First-principles data

HSE06 run on wurtzite AlN, Si-vacancy pair (Si_Al–V_Al), charge 0, spin 1, about C1 symmetry, nucleus: N with 3 Al at 1.87 to 1.89 Å, with the most spin finished: isotropic ¹⁴N hyperfine coupling a = 14.7 MHz, axial ¹⁴N hyperfine coupling b (A∥ = a + 2b) = 18.3 MHz, quadrupole coupling eQVzz/h of ¹⁴N = 5.39 MHz, field-gradient asymmetry η = 0.03, net spin on the atom (in its Voronoi cell) = 0.809 electrons, net s spin on the atom (in its PAW sphere) = 0.020 electrons
DD-PBE0 on HSE06 geometries run on wurtzite GaN (P6₃mc, #186), In-vacancy pair (In_Ga–V_N), charge 0, spin 1/2, about Cs symmetry, nucleus: N with 4 Ga at 1.93 to 1.96 Å, 3.85 Å from the atom with the most spin, mean of 2 alike finished: isotropic ¹⁴N hyperfine coupling a = 12.5 MHz, axial ¹⁴N hyperfine coupling b (A∥ = a + 2b) = 0.95 MHz, quadrupole coupling eQVzz/h of ¹⁴N = 0.41 MHz, net spin on the atom (in its Voronoi cell) = 0.022 electrons
PBEsol on HSE06 geometries run on h-BN (P6₃/mmc, #194), Al-vacancy pair (Al_B–V_N), at the measured lattice, charge 0, spin 1/2, about C2 symmetry, nucleus: N with 3 B at 1.45 Å, 3.13 Å from the atom with the most spin, mean of 2 alike finished: isotropic ¹⁴N hyperfine coupling a = 1.97 MHz, axial ¹⁴N hyperfine coupling b (A∥ = a + 2b) = 0.55 MHz, quadrupole coupling eQVzz/h of ¹⁴N = 0.17 MHz, net spin on the atom (in its Voronoi cell) = 0.012 electrons
PBEsol on HSE06 geometries run on β-Si₃N₄, O-Si pair (O_N–Si_N), charge -1, spin 1/2, on the N site with 3 Si at a mean 1.74 Å and the N site with 3 Si at a mean 1.74 Å, about C1 symmetry, nucleus: N with 3 Si at 1.72 to 1.78 Å, 1.78 Å from the atom with the most spin finished: isotropic ¹⁴N hyperfine coupling a = 13.9 MHz, axial ¹⁴N hyperfine coupling b (A∥ = a + 2b) = 1.74 MHz, quadrupole coupling eQVzz/h of ¹⁴N = -2.04 MHz, net spin on the atom (in its Voronoi cell) = 0.041 electrons